Crystal & Symmetry & Method & Result \\
\hline
GaGeAsSe & P3m1 & r2SCAN+rVV10 and r2SCAN & elastic stiffness C11 118 GPa; elastic stiffness C12 26.8 GPa; elastic stiffness C13 14.1 GPa; elastic stiffness C33 26.3 GPa; elastic stiffness C44 10.8 GPa; elastic stiffness C14 -6.2 GPa \\
Y$_{2}$Ag$_{2}$Te$_{3}$Se & Cm & r2SCAN+rVV10 and r2SCAN & elastic stiffness C11 99.1 GPa; elastic stiffness C12 17.0 GPa; elastic stiffness C13 37.7 GPa; elastic stiffness C22 93.3 GPa; elastic stiffness C23 42.7 GPa; elastic stiffness C33 68.6 GPa \\
BaTiTeO$_{6}$ & P312 & r²SCAN & elastic stiffness C11 209 GPa; elastic stiffness C12 105 GPa; elastic stiffness C13 52.2 GPa; elastic stiffness C33 110 GPa; elastic stiffness C44 35.2 GPa; elastic stiffness C15 -17.8 GPa \\
ZnSnTeO$_{6}$ & P321 & r²SCAN & elastic stiffness C11 283 GPa; elastic stiffness C12 129 GPa; elastic stiffness C13 111 GPa; elastic stiffness C33 200 GPa; elastic stiffness C44 61.0 GPa; elastic stiffness C14 15.6 GPa \\
Mg$_{2}$HgCdSe$_{4}$ & I$\bar{4}$2m & r2SCAN+rVV10 and r2SCAN & elastic stiffness C11 64.6 GPa; elastic stiffness C12 47.0 GPa; elastic stiffness C13 46.3 GPa; elastic stiffness C33 60.5 GPa; elastic stiffness C44 22.3 GPa; elastic stiffness C66 22.5 GPa \\
MgAl$_{2}$O$_{4}$ & P3m1 & r²SCAN & elastic stiffness C11 378 GPa; elastic stiffness C12 126 GPa; elastic stiffness C13 97.3 GPa; elastic stiffness C33 401 GPa; elastic stiffness C44 94.1 GPa; elastic stiffness C14 -42.2 GPa \\
AgZn3(CO3)4 & C2 & r2SCAN and HSE06 & elastic stiffness C11 160 GPa; elastic stiffness C12 95.7 GPa; elastic stiffness C13 103 GPa; elastic stiffness C22 216 GPa; elastic stiffness C23 86.0 GPa; elastic stiffness C33 169 GPa \\
Ag$_{2}$InAlTe$_{4}$ & I$\bar{4}$ & r2SCAN+rVV10 and r2SCAN & elastic stiffness C16 -0.3 GPa \\